{"compound": "cubic GaN", "system": "point defect Va_N^0, Ga-rich limit, 32-atom supercell", "method": "PET-OMat-S (machine-learned potential)", "formation energy E_f [eV]": 1.66}